Calculated properties

Compound	Space group	Case	Functional	Result
TiZnGa	-	slab cut parallel to the (11-20) plane, about 8 Å thick, with Pb for the outermost Ga	PBEsol	average DOS within approximately ±0.2 eV of the Fermi level 0.605 states/eV per atom
Co4Cu	-	(110) film, about 12 Å thick ({210} on the underlying cubic axes), with Ni for the outermost Co	PBEsol	average DOS within approximately ±0.2 eV of the Fermi level 1.099 states/eV per atom; near-EF spin polarization -69.25 %; largest on-site spin moment 1.805 Bohr magnetons
Nb8Au(101) surface	I4/mmm, No. 139	6.4 Å film	MS1	average DOS within approximately ±0.2 eV of the Fermi level 1.064 states/eV per atom
RuPtNi3Al5	P4mm, No. 99	-	r2SCAN	average DOS within approximately ±0.2 eV of the Fermi level 0.404 states/eV per atom